Simulation summary

DD-r2SCAN run on monoclinic HfO2 in No. 14, N–Ti complex (N(i)–Ti(Hf)), total magnetic moment 0 μB for q = +3 and 1 μB for q = +2, metastable configuration at q = +3 (remark: such barriers missed their lab check, and real ones can be far lower) finished: Marcus barrier for electron capture in charge state +3 = 2.22 eV
DD-r2SCAN run on diamond cubic Si, Te–In complex (Te(Si)–In(Si)), M_tot = 0 μ_B at q = +1, M_tot = 1 μ_B at q = 0 (remark: depends on the cell's size; such barriers missed their lab check, and real ones can be far lower) finished: Marcus barrier for electron capture in charge state +1 = 0.06 eV
HISS run on 4H-SiC in P63mc, B on C's site next to a vacancy of Si, on the hexagonal site of Si and the quasi-cubic site of C, net spin 1 μB at charge 0 and 2 μB at charge -1, in a metastable form at charge 0 (remark: the same atoms are lower as another defect; may be a broken-symmetry spin state; such barriers missed their lab check, and real ones can be far lower) finished: hole capture barrier from Marcus theory (initial charge state -1) = 1.24 eV